First-principles data

Q: What does PET-OMAD-S (machine-learned potential) give for InGa<sub>2</sub>Al<sub>2</sub>P<sub>5</sub> in Imm2?
A: The average volume per atom is 21.2 Å^3/atom.